According to HSE06, calcite-type VBO3 (R-3c) has a calculated minimum vertical gap between the valence and conduction bands of 2.90 eV, a crystallographic density D_x of 4.08 g cm⁻³ and an energy above the lowest-energy combination of other phases of -32 meV atom⁻¹.

According to r²SCAN+rVV10, Rb3SeF (Pm-3m) has a bulk modulus B_0 of 25 GPa.

According to r²SCAN, Ti2B3 (Cmcm) has a volume of 9.3 Å3/atom.

At the r²SCAN level, fluorite-type PtAl2 shows a modulus of rigidity (G) of 45 GPa and a Young's modulus of 123 GPa.